Simulation summary

1. HfS2 (hafnium(IV) sulfide) in P63/mmc, hexagonal, scheme: MBD-FI, parts: layers: HSE06 without dispersion (on r²SCAN+rVV10's structures) exfoliation energy in HSE06 without a dispersion term -2.1 meV/Å²
2. MgSn18S41 in P1, scheme: MBD-FI, parts: layers: HSE06 without dispersion (on r²SCAN+rVV10's structures) exfoliation energy in HSE06 without a dispersion term -5.2 meV/Å²
3. W26S53 in Cm, monoclinic, scheme: MBD-FI, parts: layers: HSE06 without dispersion (on r²SCAN+D4's structures) exfoliation energy in HSE06 without a dispersion term -3.3 meV/Å²